First-principles data

| Compound | Space group | Case | Method | Remark | Result |
|---|---|---|---|---|---|
| Sr2CaBi2 | P-3m1 | (0001)-oriented surface, Sr-terminated, with Bi beneath | r2SCAN+rVV10 | - | perpendicular relaxation of the outermost strontium atoms away from the slab's central plane -0.12 Å |
| BaAgBi0.5P0.5 | P63/mmc | random-alloy phase | HSE06 | - | theoretical band-gap energy 0.51 eV |
| wurtz-kesterite Ag2CdSnS4 | - | substitutional N impurity at the S site, 2a position with (x, y, z) = (0.86, 0.18, 0.5) | r2SCAN+rVV10 with HSE06 band edges | - | number of unpaired electrons in the 0 charge state 1; number of unpaired electrons in the -1 charge state 0.00 |
| CaCu4P2 | P42/mnm | (211)-oriented surface, Cu-terminated, with CuP beneath | r2SCAN | - | isotropic surface stress f (tensile positive) 1.1 N/m |
| Al2BiSb | I-42d | substitutional Tb impurity at the Al site, defect formation energy minimized over growth conditions | r2SCAN+rVV10 with HSE06 band edges | - | formation energy in the 0 charge state with the Fermi level at the valence band maximum 1.91 eV; formation energy in the -1 charge state with the Fermi level at the valence band maximum 3.30 eV; formation energy in the -2 charge state with the Fermi level at the valence band maximum 4.88 eV |
| Mg2Si | Fm-3m | substitutional Li impurity at the Mg site, defect formation energy minimized over growth conditions | r2SCAN with HSE06 band edges | - | formation energy in the 0 charge state with the Fermi level at the valence band maximum 0.47 eV; formation energy in the -1 charge state with the Fermi level at the valence band maximum 0.49 eV |
| TiSn7O16 | Immm | interstitial Sn | DD-RSH-CAM | further charges may be stable | transition level ε(4+/3+) measured from the VBM 2.84 eV; transition level ε(4+/3+) measured down from the CBM 1.73 eV; transition level ε(+/0) measured from the VBM 4.56 eV; transition level ε(+/0) measured down from the CBM 0.02 eV |
| rocksalt ScS | Fm-3m | (110)-oriented surface, ScS-terminated, with ScS beneath | r2SCAN | - | γ_surf 1.12 J m⁻² |
| In4(P2S6)3 | P21/c | - | HSE06 | - | theoretical electronic band gap of a single layer 2.75 eV |
| enargite-type Cu3PS4 | - | native S interstitial | r2SCAN with HSE06 band edges | further charges may be stable | number of unpaired electrons in the 0 charge state 0.00; number of unpaired electrons in the -1 charge state 1 |
| Mn3WO6 | R-3 | (02-21)-oriented surface, O-terminated, with W beneath, from the bulk band edges | r2SCAN+U | - | ionization potential (IP) 5.21 eV |
| HgGa4P4Se | R3m | O on P's site, site 3a at 0 0 0.05, in the growth that favours it most | r2SCAN with HSE06 band edges | - | formation energy with the Fermi level at midgap 2.45 eV |
| wurtzite GaN | - | Ga-vacancy-assisted migration of Ga-site Sc, q=-3 | r2SCAN | this method missed its lab check | (0 0 1) in-plane migration barrier 2.25 eV |
| NbSiSb | P4/nmm | (100) surface, ending in NbSiSb over NbSiSb | r2SCAN | - | perpendicular relaxation of the outermost niobium atoms away from the slab's central plane -0.16 Å; perpendicular relaxation of the outermost silicon atoms away from the slab's central plane -0.18 Å; perpendicular relaxation of the outermost antimony atoms away from the slab's central plane 0.06 Å |
| diamond cubic Si | - | In-Cr pair (In_Si–Cr_i) | HSE06 | shallow levels aren't counted | upper limit of the stable charge-state range 1 e; q_min (most negative stable charge) 0 e |
| Sc4RuCu2Ga | R-3m | (11-20)-oriented surface, Sc4RuCu2Ga-terminated, with Sc4RuCu2Ga beneath | r2SCAN | - | isotropic surface stress f (tensile positive) 1.7 N/m |
| AgZn2AlSe4 | I-42m | Mg on Al's site, in the growth that favours it most | r2SCAN with HSE06 band edges | - | formation energy with the Fermi level at midgap 0.31 eV |
| Rb2(OH)Br | P21/m | substitutional F impurity at the O site | r2SCAN+rVV10 with HSE06 band edges | - | transition level ε(+/-) measured from the VBM 3.68 eV; transition level ε(+/-) measured down from the CBM 1.37 eV |
| SrAu2O4 | I41/a | (110)-oriented surface, terminated by a half-occupied layer of Au, with O beneath, from the bulk band edges | HSE06 | - | ionization potential (IP) 7.45 eV |
| Ag2BeSnS4 | I-4 | Ag monovacancy, at (0, 0, 0) on Wyckoff site 2a, growth optimized to form this defect | r2SCAN with HSE06 band edges | - | formation energy in the +1 charge state with the Fermi level at the valence band maximum 1.73 eV; formation energy in the 0 charge state with the Fermi level at the valence band maximum 1.34 eV; formation energy in the -1 charge state with the Fermi level at the valence band maximum 1.46 eV |
| Sr2Zr7O16 | R-3 | O monovacancy, Wyckoff 6c, x = 0, y = 0, z = 0.43 | r2SCAN with HSE06 band edges | further charges may be stable | transition level ε(2+/0) measured from the VBM 4.13 eV; transition level ε(2+/0) measured down from the CBM 1.54 eV |
| Bi2O2(SO4) | C2/c | substitutional Cl impurity at the O site, Wyck. 8f, x/a = 0.25, y/b = 0.47, z/c = 0.62 | r2SCAN with HSE06 band edges | - | number of unpaired electrons in the +1 charge state 0.00; number of unpaired electrons in the 0 charge state 1; number of unpaired electrons in the -1 charge state 0.00 |
| ScTa4B6 | Cmmm | (001)-oriented surface, terminated by a half-occupied layer of Ta2B4, with ScTa2B2 beneath | r2SCAN | - | isotropic surface stress f (tensile positive) 2.6 N/m |
| WMoSe4 | P-6m2 | Se on W's site | r2SCAN+rVV10 with HSE06 band edges | further charges may be stable | transition level ε(0/-) measured from the VBM 0.88 eV; transition level ε(0/-) measured down from the CBM 0.54 eV |